Simulation summary

monoclinic Zr2SnGeSi2N8 (No. 6) was studied in PBEsol (remark: doubtful: the cell and its end members may not have kept one structure), where its formation energy referenced to the Pm phases of Sn3GeSi2N8 and Zr3GeSi2N8 equals 5.301 meV atom⁻¹.